DFT results

near-interface Si dangling bond with three N back-bonds at Si3N4 on both polar faces of GaN, 5.1 Å into the amorphous Si3N4 from interface 2, the N face, (000-1), of GaN against Si3N4, total charge 0, reaction: Si-H + H′2 → Si-H′ + HH′ by r2SCAN+rVV10 (remark: one path at one site in one model; a route with other bond changes is lower; not checked against measurements) => TS energy vs. isolated neutral passivated site + H2(g) 2.99 eV
Ga dangling bond backed by two As atoms and one O atom near the Al2O3 interface with the cation-terminated (001) face of In0.5Ga0.5As, 0.5 Å into the In0.5Ga0.5As from interface 2, the lower cation-terminated (001) face of In0.5Ga0.5As against Al2O3, total charge 0, reaction: Ga-H + H′2 → Ga-H′ + HH′ by HSE06 (remark: one path at one site in one model; not checked against measurements) => TS energy vs. isolated neutral passivated site + H2(g) 1.02 eV, E_FS relative to isolated neutral passivated site + H2(g) 0.25 eV
unsaturated Si bond (backing atoms Ge, Ge, O) in the vicinity of the boundary between HfO2/SiO2 and Si0.75Ge0.25(001) constrained to the Si in-plane lattice parameter, 0.4 Å into the Si0.75Ge0.25 from interface 4, the lower (001) face of Si0.75Ge0.25 against SiO2, total charge 0, reaction: Si-H + H′2 → Si-H′ + HH′ by RPBE (remark: one path at one site in one model; the same calculation in HSE06 missed its lab check) => TS energy vs. isolated neutral passivated site + H2(g) 2.42 eV, E_FS relative to isolated neutral passivated site + H2(g) 0.10 eV
O dangling bond backed by one Hf near the amorphous HfO2/monolayer WSe2 interface, 1.2 Å into the amorphous HfO2 from interface 1, total charge 0, reaction: O-H + H′2 → O-H′ + HH′ by HISS (remark: one path at one site in one model; more than one step, with one saddle converged; not checked against measurements) => TS energy vs. isolated neutral passivated site + H2(g) 0.81 eV
O dangling bond (backed by one Si) near the interface of SiO2 on Si0.75Ge0.25(001) strained to Si, 5.3 Å into the amorphous SiO2 from interface 1, total charge 0, reaction: O-H + H′2 → O-H′ + HH′ by RPBE (remark: one path at one site in one model; the same calculation in HSE06 missed its lab check) => TS energy vs. isolated neutral passivated site + H2(g) 2.99 eV
Si(001)/SiO2 interface, model 2, Si dangling bond (backed by three Si, a centre of the Pb family) near the interface, 1.2 Å into the Si from interface 2, total charge 0, reaction: Si-H + H′2 → Si-H′ + HH′ by HISS (remark: one path at one site in one model; the same calculation in HSE06 missed its lab check) => TS energy vs. isolated neutral passivated site + H2(g) 3.04 eV, E_FS relative to isolated neutral passivated site + H2(g) 0.31 eV
N-Ga3 dangling bond near the polar Al0.25Ga0.75N/Si3N4 interfaces, 0.9 Å into the Al0.25Ga0.75N from interface 2, the N face, (000-1), of Al0.25Ga0.75N against Si3N4, total charge 0, reaction: N-H + H′2 → N-H′ + HH′ by HSE06 (remark: one path at one site in one model; an end point may not be fully relaxed; more than one step, with one saddle converged; not checked against measurements) => TS energy vs. isolated neutral passivated site + H2(g) 1.72 eV